| crystal | system | functional | remark | E_ads of the unreacted molecule (negative = bound) [eV] | reaction energy ΔE, separated reactants → separated products [eV] | energy of the adsorbed products relative to the separated reactants, before desorption [eV] | desorption energy of the gaseous product [eV] |
|---|---|---|---|---|---|---|---|
| α-cristobalite SiO2(101) with 4.9 single Si-OH groups per nm² | reaction O-Sb(NMe2)2* + H → O-Sb(NMe2)(NMeCH2)* + H2 (hydrogen abstraction by a radical; following O-H* + Sb(NMe2)3 → O-Sb(NMe2)2* + HNMe2; the grafted Sb is bonded to one O of the surface), 1.63 nm² cell | ωB97M-V//r²SCAN+rVV10 | not checked against measurements | 0.17 | -0.46 | -0.52 | 0.06 |